Computed values

IrAl(110)/O-terminated α-quartz SiO₂(0001) coincidence interface with Cu substituted on Al sites, one solute per 1.27 nm² of interface, lattice-matched at 10:6 surface cells with a 0° twist, mismatch strain of 1.4% and -0.6% taken up by SiO₂ by DFT-r2SCAN (remark: not checked against measurements; an idealized interface, with no sites tried inside the SiO2; the partner has distorted; the host has moments that may be an artifact; the conductor would break within itself first; the fracture surfaces are metastable; the bare oxygen-rich face may have a lower form) → free-surface segregation energy from a substitutional site in bulk IrAl (negative if bound) (solute on the IrAl fracture surface) -0.20 eV